In experiments on unstrained MoB (α, I41/amd), the band gap is 0 eV (metallic, no gap).
Task: estimate the HSE06 hybrid DFT result for α-molybdenum monoboride (-4.5% uniaxial strain along [001]).
Answer: calculated VBM–CBM gap 0.00 eV

Q: What does DFT (PBEsol) give for Fe12Al3Ga (space group Imm2) (spins alternating (010) planes)?
A: The total magnetic moment per atom is 0.02 Bohr magnetons per atom.

Q: What does PET-MAD-S 1.6 (machine-learned potential) give for HfTi3C4 (space group Pmmm)?
A: The average volume per atom is 11.7 Å^3/atom.

Q: What does SCAN give for Fe2Co3Ge (space group P-3m1)?
A: The heat of formation is -0.30 eV atom⁻¹.

Task: estimate the r2SCAN meta-GGA result for Pt3ZrSr2Sb4 (space group P-4m2, no. 115) (-1.2% biaxial strain in the (001) plane).
Answer: DOS within ~0.2 eV of EF 0.436 states/eV per atom, E(ε) − E(0) 2.216 meV/atom and ⟨σ∥⟩ (tension positive) -1.218 GPa

Task: estimate the DFT (PBEsol) result for PbAlMn (space group P4/nmm, no. 129) (remark: doubtful).
Answer: magnetocrystalline anisotropy K per atom (K > 0 for an easy axis) 0.339 meV/atom and volumetric magnetocrystalline anisotropy Kmc (positive for easy axis, negative for easy plane) 2.991 MJ/m³

Q: What does WC give for ordered Ge1.5Si1.5C (space group Pmm2, no. 25) (-3.6% uniaxial strain along [001])?
A: The DOS within ~0.2 eV of EF is 0.036 states/eV per atom.

Task: estimate the r2SCAN meta-GGA result for GaCuPd2 (space group P4/mmm, no. 123).
Answer: min. optical phonon freq. at Γ (imag. as negative) 110.6 cm⁻¹